Calculated properties

Q: What does LAK on r2SCAN geometries give for an O atom (bonded to 3 In and 1 Zn; to 4 In without the defect; 3.20 Å from the defect) at an O vacancy (charge +2; the missing O was bonded to 1 In, 1 Ga and 2 Zn; nearest metals Zn at 2.2 Å, In at 2.5 Å, Ga at 2.7 Å, Zn at 3.0 Å and In at 3.5 Å) in amorphous InGaZnO4 generated with a cooling rate of 3 K/ps (remark: such values missed their lab check; a learned potential made the glass; includes a lasting rearrangement of the glass; the sign means little, as η is near 1)?
A: The C_Q (e²qQ/h) of ¹⁷O is -2.03 MHz.